am-InGaZnO4, O atom (of a hydroxyl; neighbours Ga at 1.98 Å (which has 5 O), In at 2.20 Å (6 O), Zn at 2.30 Å (5 O); H at 0.969 Å; 0.97 Å from the defect) at interstitial H (charge +1; as a hydroxyl; nearest metals Zn at 2.5 Å, Ga at 2.5 Å, In at 2.6 Å, Zn at 2.6 Å and In at 2.9 Å) by LAK on r2SCAN geometries (remark: such values missed their lab check; a learned potential made the glass; includes a lasting rearrangement of the glass) → ¹⁷O QCC (C_Q) -6.44 MHz, EFG asymmetry parameter η 0.53